First-principles data

CHC(O)O* dissociation into CO2* and CH* on Ir(111) by harmonic transition-state theory on rev-vdW-DF2 (remark: this method missed its lab check on barriers) -> log₁₀ of the forward rate constant kf (s⁻¹) at 200 °C 7.8, log₁₀ of the forward rate constant kf (s⁻¹) at 300 °C 8.8, log₁₀ of the forward rate constant kf (s⁻¹) at 400 °C 9.5, log₁₀(k_−1/s⁻¹), reverse step, per site with θ = 1 for each reacting adsorbate, T = 300 °C 0.0
reaction Ru(acac)3* → Ru(CH3C(O)CHC(CH2)O)(acac)2* + H* on Ru(0001) precovered with 1.3 acac per nm², 1.59 nm² cell, acac: acetylacetonate by harmonic transition-state theory on r2SCAN+rVV10//rev-vdW-DF2 (remark: the same calculation in rev-vdW-DF2 missed its lab check on clean surfaces' barriers; may be too fast, as any rise to the separated fragments isn't counted) -> log₁₀ of the forward rate constant kf (s⁻¹) at 200 °C 12.4, log₁₀ of the forward rate constant kf (s⁻¹) at 300 °C 12.4, log₁₀ of the forward rate constant kf (s⁻¹) at 400 °C 12.5
Co(CO)(NO)(a) → Co(CO)(a) + NO(a), CoAl(110), Al/Co termination by harmonic transition-state theory on rev-vdW-DF2 (remark: this method missed its lab check on barriers; the saddle has no imaginary mode on a rigid slab) -> log₁₀ of the forward rate constant kf (s⁻¹) at 200 °C 7.1, log₁₀ of the forward rate constant kf (s⁻¹) at 300 °C 8.1, log₁₀ of the forward rate constant kf (s⁻¹) at 400 °C 8.8, log₁₀(k_−1/s⁻¹), reverse step, per site with θ = 1 for each reacting adsorbate, T = 300 °C 10.9
cleavage of oxygen from surface-bound WOCl, with WCl and O both staying adsorbed, on tetragonal WSi2(112) terminated by silicon by harmonic transition-state theory on RPBE//rev-vdW-DF2 (remark: a much lower path may exist) -> log₁₀ of the forward rate constant kf (s⁻¹) at 200 °C -1.8, log₁₀ of the forward rate constant kf (s⁻¹) at 300 °C 0.8, log₁₀ of the forward rate constant kf (s⁻¹) at 400 °C 2.6